First-principles data

formula; symmetry; system; method; result
rhombohedral CdZn3S2Te2; R3m; -; r²SCAN; "lowest optical phonon frequency at Γ (imaginary shown as negative) 26.82 cm^-1; phonon thermal conductivity perpendicular to the c-axis at 300 K 3.322 W/(m·K); κl,avg (300 K, no isotope scattering) 2.975 W/(m·K)"
tetragonal In3BiTe4; I4/mmm; -; HSE06; lowest optical phonon frequency at Γ (imaginary shown as negative) 30.00 cm^-1
cubic GdB6; Pm-3m; -; HSE06; lowest optical phonon frequency at Γ (imaginary shown as negative) 130.4 cm^-1
MgPb2Se3; P-3m1; -; r²SCAN; lowest optical phonon frequency at Γ (imaginary shown as negative) 46.44 cm^-1
tetragonal Si3CGe2; I-4m2; [110] axis strained uniaxially by -1.2%; GFN1-xTB (tight binding); lowest optical phonon frequency at Γ (imaginary shown as negative) 85.87 cm^-1
orthorhombic Nb3VSn2; Amm2; constrained to the HfNb3Sn2 lattice; r²SCAN; lowest optical phonon frequency at Γ (imaginary shown as negative) 96.76 cm^-1
1T-HfSe2; P-3m1; under biaxial strain of -3.6% in the (0001) plane; r²SCAN+D3(BJ); "lowest optical phonon frequency at Γ (imaginary shown as negative) 103.1 cm^-1; directionally averaged lattice thermal conductivity κL at 300 K 11.57 W/(m·K); phonon thermal conductivity perpendicular to the c-axis at 300 K 16.42 W/(m·K); κl,avg (300 K, no isotope scattering) 11.75 W/(m·K)"
orthorhombic Au2MgSiS4; Pmn21; -; PET-MAD-S 1.6 (machine-learned potential); lowest optical phonon frequency at Γ (imaginary shown as negative) 33.48 cm^-1
orthorhombic CrSi2; Fddd; under biaxial strain of +2% in the (001) plane; GAM; lowest optical phonon frequency at Γ (imaginary shown as negative) 202.4 cm^-1
L12 Fe3Pt; Pm-3m; -; MACE-MPA-0 (machine-learned potential); lowest optical phonon frequency at Γ (imaginary shown as negative) 126.5 cm^-1
CaO; -; under biaxial strain of +1% in the (110) plane; r²SCAN; lowest optical phonon frequency at Γ (imaginary shown as negative) 267.2 cm^-1
tetragonal VRuCo2; P4/mmm; -; GGA-PBEsol; lowest optical phonon frequency at Γ (imaginary shown as negative) 176.5 cm^-1
rhombohedral In3AlP3As; R3m; constrained to the In3AlP3Sb lattice; r²SCAN; lowest optical phonon frequency at Γ (imaginary shown as negative) 69.11 cm^-1
tetragonal Ta2Co; I4/mcm; -; PET-OMat-S (machine-learned potential); lowest optical phonon frequency at Γ (imaginary shown as negative) 96.20 cm^-1
tetragonal Be2SSe; I-42d; pressure: 12 GPa; r²SCAN; "lowest optical phonon frequency at Γ (imaginary shown as negative) 166.7 cm^-1; average ε∞ 5.482; isotropically averaged refractive index n(λ → ∞) 2.341; birefringence Δn (ne − no) 0.000"
HgZnTe2; I-42d; at 3 GPa; HISS; lowest optical phonon frequency at Γ (imaginary shown as negative) 29.98 cm^-1
monoclinic Pb2Cd2S3Te; Pm; under uniaxial strain of +4.5% in the [010] direction, other dimensions fixed; r²SCAN; "lowest optical phonon frequency at Γ (imaginary shown as negative) 25.51 cm^-1; average ε∞ 7.537; isotropically averaged refractive index n(λ → ∞) 2.745"
cubic Ta2NbIr; Fm-3m; -; HSE12s; lowest optical phonon frequency at Γ (imaginary shown as negative) 148.8 cm^-1
tetragonal Pb4MgTeSe4; I4/m; constrained to the Pb4CdTeSe4 lattice; PET-OMAD-S (machine-learned potential); lowest optical phonon frequency at Γ (imaginary shown as negative) 32.80 cm^-1
PbGe8Si3; P3m1; -; r²SCAN; lowest optical phonon frequency at Γ (imaginary shown as negative) 34.07 cm^-1
rhombohedral CdGa4Bi4Te; R3m; -; r²SCAN; lowest optical phonon frequency at Γ (imaginary shown as negative) 22.43 cm^-1
cubic ScIr2Ga; Fm-3m; +2% biaxial strain in (110), no Poisson relaxation; GGA-PBEsol; lowest optical phonon frequency at Γ (imaginary shown as negative) 139.0 cm^-1
orthorhombic La5Si; Cmmm; -; GGA-PBEsol; lowest optical phonon frequency at Γ (imaginary shown as negative) 35.11 cm^-1
SrRu2O6; P-31m; +1.5% shear strain between [1-100] and [0001]; GGA-PBEsol; lowest optical phonon frequency at Γ (imaginary shown as negative) 103.2 cm^-1